First-principles data

r2SCAN meta-GGA run on B2 AlRu, (1 1 0) surface, 10.6 Å slab finished: DOS near E_F (about ±0.2 eV) = 0.930 states/eV per atom
GGA-PBE run on NbReSi (space group P-62m) finished: DOS near E_F (about ±0.2 eV) = 0.679 states/eV per atom
r2SCAN+D3(BJ) run on Sc2Ta2GaAs (space group F222), (1 1 0) surface, 4.5 Å slab (remark: doubtful: the average over energy may be far from the value at the Fermi level itself, and can even change the other way) finished: DOS near E_F (about ±0.2 eV) = 0.742 states/eV per atom
r2SCAN meta-GGA run on face-centered cubic La finished: DOS near E_F (about ±0.2 eV) = 1.810 states/eV per atom, mean carrier speed at the Fermi energy = 4.146 10⁵ m/s
GGA-PBEsol run on MgPb (space group Pmma), (1 0 0) surface, 8.0 Å slab (remark: doubtful) finished: DOS near E_F (about ±0.2 eV) = 0.641 states/eV per atom
GGA-PBE run on LaAu (space group Pm-3m), (1 1 0) surface, 10.5 Å slab finished: DOS near E_F (about ±0.2 eV) = 0.965 states/eV per atom
vdW-DF run on AuAg (space group R-3m), (11-20) surface, 5.7 Å film finished: DOS near E_F (about ±0.2 eV) = 0.308 states/eV per atom
GGA-PBEsol run on orthorhombic TiNiSi (space group Pnma), (1 0 0) surface, 12.2 Å slab finished: DOS near E_F (about ±0.2 eV) = 0.575 states/eV per atom
GGA-PBE run on Ta2AsP (space group Imm2), (1 0 0) surface, 8.4 Å slab finished: DOS near E_F (about ±0.2 eV) = 0.551 states/eV per atom
GGA-PBEsol run on hcp Tc finished: DOS near E_F (about ±0.2 eV) = 1.007 states/eV per atom, mean carrier speed at the Fermi energy = 5.340 10⁵ m/s
GGA-PBEsol run on tetragonal LaC2 (space group I4/mmm), (001) surface, 16.3 Å film finished: DOS near E_F (about ±0.2 eV) = 0.368 states/eV per atom
GGA-PBEsol run on rock-salt HfC (space group Fm-3m), (001) surface, 18.6 Å film finished: DOS near E_F (about ±0.2 eV) = 0.129 states/eV per atom
MS2 run on NbSTe (space group R3m), ultrathin sheet, 2-layer slab finished: DOS near E_F (about ±0.2 eV) = 1.015 states/eV per atom
GGA-PBE run on FeSi-type MnSi, (0 0 1) surface, 4.5 Å slab finished: DOS near E_F (about ±0.2 eV) = 0.634 states/eV per atom, spin polarisation in the vicinity of the Fermi level = -20.90 %, max. atomic spin moment m_s = 2.781 μ_B
r2SCAN meta-GGA run on FeB-type LaSi, (0 1 0) surface, 7.9 Å slab finished: DOS near E_F (about ±0.2 eV) = 0.649 states/eV per atom
r2SCAN meta-GGA run on hcp Ru (space group P63/mmc), (0001) surface, 12.9 Å film finished: DOS near E_F (about ±0.2 eV) = 0.964 states/eV per atom